First-principles data

Within HSE06, tetragonal Cr7Nb [I4/mmm, #139] (remark: doubtful: a missing or small moment may come from starting with too little spin, or none) is found to have a formation energy of 1.0 eV/atom.

Within LDA, tetragonal PbHgAg2Te4 [I-42m, #121] (remark: doubtful: it includes the strain energy of another functional's geometry) is found to have a formation energy of 0.0 eV/atom.

trigonal Au2CaSrP2 [P-3m1, #164] was studied in PET-OMAD-S (machine-learned potential), where its formation energy equals -0.9 eV/atom.

Within HSE06, orthorhombic Ga3AlN4 [Amm2, #38] is found to have a formation energy of -0.7 eV/atom.

Within PET-OMat-S (machine-learned potential), YHf2Rh3 [P4/mmm] is found to have a formation energy of -0.9 eV/atom.

La2Te3 [R-3c] was studied in PET-MAD-S 1.6 (machine-learned potential), where its formation energy equals -1.8 eV/atom. In experiments on La2Te3 (I-43d), the formation enthalpy is -187.5 kcal/mol (298 K).

hexagonal GaZr4SiC2 [P-6m2, #187] was studied in r²SCAN, where its formation energy equals -0.9 eV/atom.

cubic Sn3GeTe4 [Pm-3m, #221] was studied in LDA, where its formation energy equals -0.2 eV/atom.

Ti4HfC4 [I4/m] was studied in HSE06, where its formation energy equals -1.0 eV/atom.

Within PET-OMAD-S+D3(BJ) (machine-learned potential), rhombohedral Ga8PAs5Sb2 [R3m, #160] is found to have a formation energy of -0.2 eV/atom.

Within MACE-MPA-0 (machine-learned potential), tetragonal AlRh2Mo [I4/mmm, #139] is found to have a formation energy of -0.4 eV/atom.

orthorhombic Al2Ga3P3Sb2 [Imm2, #44] was studied in PET-OMat-S (machine-learned potential), where its formation energy equals -0.3 eV/atom.

monoclinic VTaHfSi6 [P2, #3] was studied in HSE06, where its formation energy equals -0.5 eV/atom.

hexagonal V2ZrB6 [P6/mmm, #191] was studied in PBEsol, where its formation energy equals -0.8 eV/atom.

rhombohedral Hf2BiNaO6 [R3, #146] was studied in MACE-MPA-0 (machine-learned potential), where its formation energy equals -2.8 eV/atom.

Within SCAN, TaNbNi [Ima2] (remark: doubtful: it includes the strain energy of another functional's geometry) is found to have a formation energy of -0.2 eV/atom.

orthorhombic Mg4TeS2Se [Pmm2, #25] was studied in LAK, where its formation energy equals -1.4 eV/atom.

Within PBEsol, orthorhombic CaRa3O4 [Cmmm, #65] is found to have a formation energy of -2.4 eV/atom.

Within PBEsol, AgCdICl2 [Cm] is found to have a formation energy of -0.8 eV/atom.

Within r²SCAN, ZrTeHBr [R3m] (remark: doubtful: it includes the strain energy of another functional's geometry) is found to have a formation energy of -1.2 eV/atom.

Within optPBE-vdW, rhombohedral Pt3Si2 [R-3m, #166] is found to have a formation energy of -0.3 eV/atom.

Within LDA, tetragonal CuPt [P4/nmm, #129] is found to have a formation energy of -0.1 eV/atom.

Within LAK, cubic zirconium monosilicide [Pm-3m, #221] (remark: doubtful: it includes the strain energy of another functional's geometry) is found to have a formation energy of -0.2 eV/atom. In the lab, ZrSi (FeB type, Pnma) shows a formation enthalpy of -37 kcal/mol, or -0.802 eV/atom (298 K).

Within rVV10, HfNb2S6 [P-31m] is found to have a formation energy of -1.3 eV/atom.